DFT results

As dangling bond on an As–As pair whose other back-bonds go to two Ga, near the Al2O3/As-terminated GaAs(001) interface, 1.6 Å into the GaAs from interface 2, the lower As-terminated (001) face of GaAs against Al2O3, total charge 0, reaction: As-H + H′2 → As-H′ + HH′
functional: RPBE
remark: one path at one site in one model; an end point may not be fully relaxed; the path dips below its end; not checked against measurements
product-state energy referenced to the isolated neutral passivated defect and gaseous H2: 0.60 eV